Calculated properties

1. NaEr(SO4)2 (P21/m), at a temperature of 300 K: r2SCAN median free path (heat carriers) 11 nm, median speed (heat carriers) 2.3 km/s, median lifetime (heat carriers) 4.4 ps
2. zirconium disulfide (P21/m), at a temperature of 600 K: r2SCAN median free path (heat carriers) 20 nm, median speed (heat carriers) 2.9 km/s, median lifetime (heat carriers) 6.4 ps
3. Hf2FeNiBi2 (I-42d), at a temperature of 300 K: r2SCAN median free path (heat carriers) 47 nm, median speed (heat carriers) 2.1 km/s, median lifetime (heat carriers) 20 ps
4. praseodymium pentaphosphide (P21/m), at a temperature of 600 K: r2SCAN median free path (heat carriers) 27 nm, median speed (heat carriers) 2.8 km/s, median lifetime (heat carriers) 8.4 ps
5. ordered In0.5Al0.5N (I-42d), at a temperature of 600 K: r2SCAN median free path (heat carriers) 140 nm, median speed (heat carriers) 3.9 km/s, median lifetime (heat carriers) 36 ps
6. TaRhGe (F-43m), at a temperature of 300 K: r2SCAN median free path (heat carriers) 75 nm, median speed (heat carriers) 2.7 km/s, median lifetime (heat carriers) 21 ps
7. HfV2F8 (C2/m), at 300 K: r2SCAN+U median free path (heat carriers) 26 nm, median speed (heat carriers) 2.5 km/s, median lifetime (heat carriers) 8.7 ps
8. SrCa3Si2 (Pmc21), at 300 K: r2SCAN median free path (heat carriers) 18 nm, median speed (heat carriers) 2.6 km/s, median lifetime (heat carriers) 6.6 ps
9. SrCa4P8 (C2/m), at a temperature of 600 K: r2SCAN median free path (heat carriers) 14 nm, median speed (heat carriers) 3.1 km/s, median lifetime (heat carriers) 4.2 ps
10. NiPdV2O8 (P-3m1), at a temperature of 600 K: r2SCAN+U median free path (heat carriers) 15 nm, median speed (heat carriers) 3.0 km/s, median lifetime (heat carriers) 4.1 ps
11. YTiO3 (Cc), at a temperature of 600 K: r2SCAN+U median free path (heat carriers) 22 nm, median speed (heat carriers) 3.7 km/s, median lifetime (heat carriers) 5.3 ps
12. Hg2GeSiAs4 (I-4), at 600 K: r2SCAN+rVV10 median free path (heat carriers) 4.5 nm, median speed (heat carriers) 1.6 km/s, median lifetime (heat carriers) 3.0 ps